Simulation summary

We ran SevenNet-0 (machine-learned potential) on Sc<sub>3</sub>GeS<sub>2</sub> (Immm) and found that its volume per atom is 19.0 Å³ per atom. When SrCaAg2AsP (P3m1) (1 + 1 superlattice) is calculated with AM05, the volume per atom is 22.2 Å³ per atom. When HfNiAuAl (P-3m1) is calculated with PET-OMat-S (machine-learned potential), the volume per atom is 16.5 Å³ per atom. When MgHgCd2Se4 (I-4) (1 + 1 superlattice) is calculated with BLYP, the volume per atom is 30.3 Å³ per atom.